First-principles data

monoclinic SrAl<sub>2</sub>Ge<sub>2</sub>O<sub>8</sub> (space group C2/c) / r²SCAN / splitting of the top two valence bands 0.00 eV
orthorhombic AgHgSI (space group P2<sub>1</sub>2<sub>1</sub>2<sub>1</sub>) / r2SCAN+rVV10 / rate of change of the band gap with pressure 16.5 meV/GPa / theoretical hydrostatic deformation potential of the gap (dE_g/dlnV) -0.44 eV / theoretical logarithmic volume derivative of the minimum direct bandgap -0.44 eV / K 26.9 GPa
rhombohedral Ba<sub>2</sub>TiO<sub>3</sub>(TeO<sub>3</sub>) (space group R3) / HSE / theoretical energy gap 3.58 eV
Sr2Bi2O5 (space group Pnma) / r²SCAN / C<sub>44</sub> 23.6 GPa / C<sub>55</sub> 21.2 GPa / C<sub>66</sub> 31.6 GPa
rhombohedral LaFeNi<sub>2</sub> (space group R-3m) / r²SCAN / n(Ni 3d) per atom summed over filled states 8.8 / centroid of the occupied Ni 3d PDOS (E<sub>F</sub> = 0) -2.04 eV
tetragonal Mg<sub>3</sub>MnPd<sub>4</sub> (space group P4/mmm) / r²SCAN / free-carrier plasma frequency 5.31 eV / root-mean-square Fermi velocity 7.90 ×10⁵ m/s / resistivity–mean free path product (ρλ) 14.6 ×10⁻¹⁶ Ω m² / plasma frequency along the direction where it is lowest 4.67 eV / maximum plasma frequency 6.40 eV / ρλ along the most favorable axis 10.9 ×10⁻¹⁶ Ω m²
triclinic C<sub>16</sub>H<sub>20</sub>NiO<sub>10</sub> (space group P-1) / HSE / theoretical energy gap 3.58 eV
trigonal PtSbSe (space group P3m1) / r²SCAN / Pt 5d projected DOS at the Fermi level (states/eV per Pt atom) 0.21 / Sb 5s projected DOS at the Fermi level (states/eV per Sb atom) 0.064 / Sb 5p projected DOS at the Fermi level (states/eV per Sb atom) 0.40 / Se 4p projected DOS at the Fermi level (states/eV per Se atom) 0.46
K3Bi3US8 (space group R-3m) / r2SCAN+rVV10 / ⟨V<sub>Bader</sub>⟩(K) 21.6 Å^3 / ⟨V<sub>Bader</sub>⟩(Bi) 22.1 Å^3 / ⟨V<sub>Bader</sub>⟩(U) 19.7 Å^3 / ⟨V<sub>Bader</sub>⟩(S) 33.0 Å^3
orthorhombic Pd<sub>5</sub>Si (space group Cmcm) / r²SCAN / optical reflectivity R at 450 nm 55 % / optical reflectivity R at 550 nm 61 % / optical reflectivity R at 633 nm 64 % / optical reflectivity R at 650 nm 64 %
tetragonal LaRu<sub>2</sub>SiAs (space group I4mm) / r²SCAN / heat of formation -0.94 eV/atom
AgFe(SeO3)2 (space group Pna21) / r2SCAN+U / C<sub>44</sub> 26.8 GPa / C<sub>55</sub> 38.9 GPa / C<sub>66</sub> 16.2 GPa
monoclinic Ca<sub>2</sub>ThNpAs<sub>4</sub> (space group P2/m) / r2SCAN+rVV10 / m<sub>h</sub>* (3° from c) 0.38 m₀ / m<sub>h</sub>* (∥ b) 0.62 m₀ / hole effective mass at 3 degrees from the direction perpendicular to the bc plane 2.4 m₀
orthorhombic Ca<sub>2</sub>PO<sub>3</sub>N (space group Pnma) / r²SCAN / shear modulus μ 48.8 GPa / Young's modulus 126 GPa / Poisson's ratio 0.29 / theoretical density 3.33 g/cm³ / K 100 GPa / universal elastic anisotropy index 0.61
orthorhombic TaRuPdPt (space group Pmmm), 99Ru Mössbauer spectrum / r²SCAN / Ru Mössbauer shift δ (w.r.t. Ru metal) -0.24 mm/s / eQV_zz(Ru) -0.32 mm/s / V<sub>zz</sub>(Ru) -4.10 ×10²¹ V/m² / η of the EFG at Ru 0.53
MgCr2Ir3 (space group P4/mmm) / r²SCAN / bandgap calculated with spin–orbit coupling (SOC) 0.00 eV
monoclinic K<sub>2</sub>TlTeS (space group P2<sub>1</sub>/m) / r2SCAN+rVV10 / Fermi-level density of states 0.12 per eV per atom
tetragonal V<sub>5</sub>W<sub>4</sub>Pd (space group P4/mmm) / r²SCAN / net magnetic moment μ 0.16 μB/atom
C7H6BNO2 (space group P21/c) / r2SCAN+rVV10 shifted to the HSE06 gap / refractive index in the long-wavelength limit 1.80 / electronic contribution to the dielectric constant 3.23 / n at 589 nm 1.85 / optical anisotropy Δn in the long-wavelength limit 0.499 / Δn at 589 nm 0.562 / Abbe no. 20
trigonal Ba<sub>4</sub>TiSn<sub>3</sub>Si<sub>12</sub>O<sub>36</sub> (space group P312) / r²SCAN / cell volume per atom 13.8 Å3/atom
rhombohedral Cs<sub>5</sub>AuBi<sub>2</sub> (space group R-3m) / r2SCAN+rVV10 / V<sub>zz</sub>(Bi) 31.2 ×10²¹ V/m² / η of the EFG at Bi 0.00 / Bi NQCC (absolute value) 318 MHz / highest nuclear quadrupole resonance frequency of bismuth 53.0 MHz
orthorhombic Ti<sub>3</sub>CP (space group Cmcm) / r²SCAN / K<sub>0</sub> 185 GPa
La3Pt2 (space group R-3) / r²SCAN / average interband dielectric loss factor ε″ over the 800–2500 nm band 48
trigonal Rb<sub>2</sub>PdPoO<sub>6</sub> (space group P-3m1) / r²SCAN / in-plane electron effective mass m*<sub>ab</sub> 1.7 m₀ / electron effective mass m<sub>e</sub>* along the c direction 2.7 m₀